amorphous Fe<sub>69</sub>Si<sub>15</sub>B<sub>11</sub>W<sub>5</sub> | r²SCAN (remark: a learned potential made the glass) | mass density 7.777 g/cc | average CN 12.201 | mean bond length ⟨d⟩ 2.531 Å | ΔE<sub>f</sub> -0.011 eV/atom
amorphous Ge<sub>18</sub>Sn<sub>10</sub>Se<sub>72</sub> | r2SCAN+rVV10 (remark: a learned potential made the glass) | mass density 4.365 g/cc | Young's modulus (Y) 15.082 GPa | average CN 2.577 | mean bond length ⟨d⟩ 2.437 Å | ΔE<sub>f</sub> -0.191 eV/atom
amorphous Si<sub>0.78</sub>Sr<sub>0.22</sub>O<sub>1.339</sub>N<sub>0.294</sub> | a learned potential | mass density 2.943 g/cc | number density 69.930 atoms/nm³ | average cation CN 4.619
amorphous Si<sub>0.5</sub>Ca<sub>0.23</sub>La<sub>0.2</sub>Al<sub>0.07</sub>O<sub>0.869</sub>N<sub>0.511</sub> | r2SCAN+rVV10 (remark: a learned potential made the glass) | mass density 3.797 g/cc | Young's modulus (Y) 104.111 GPa | mean coordination of the cations 5.083 | mean bond length ⟨d⟩ 2.138 Å | ΔE<sub>f</sub> -2.550 eV/atom
amorphous 51.7Al<sub>2</sub>O<sub>3</sub>-20.7La<sub>2</sub>O<sub>3</sub>-27.6CaO (mol%) | r2SCAN+rVV10 (remark: a learned potential made the glass) | mass density 3.96 g/cc
amorphous Si<sub>0.64</sub>Zr<sub>0.17</sub>Ca<sub>0.1</sub>Al<sub>0.09</sub>O<sub>1.172</sub>N<sub>0.456</sub> | r2SCAN+rVV10 (remark: a learned potential made the glass) | mass density 3.12 g/cc
amorphous Te<sub>33.33</sub>O<sub>66.67</sub> | r2SCAN+rVV10 (remark: a learned potential made the glass) | mass density 5.61 g/cc
amorphous 78.8SiO<sub>2</sub>-17.6Al<sub>2</sub>O<sub>3</sub>-3.6Ta<sub>2</sub>O<sub>5</sub> (mol%) | a learned potential | mass density 2.643 g/cc | number density 68.499 atoms/nm³ | average cation CN 4.099
amorphous Cu44Zr29Ni16B11 | r²SCAN (remark: a learned potential made the glass) | mass density 7.69 g/cc
amorphous Si<sub>32</sub>Te<sub>68</sub> | r2SCAN+rVV10 (remark: a learned potential made the glass) | mass density 4.453 g/cc | Young's modulus (Y) 18.204 GPa | average CN 2.653 | mean bond length ⟨d⟩ 2.550 Å | ΔE<sub>f</sub> 0.023 eV/atom
amorphous 77SiO<sub>2</sub>-23ZrO<sub>2</sub> (mol%) | r2SCAN+rVV10 (remark: a learned potential made the glass) | mass density 2.89 g/cc
amorphous Co<sub>84</sub>Nb<sub>16</sub> | r²SCAN (remark: a learned potential made the glass; some cells are partly ordered) | mass density 8.90 g/cc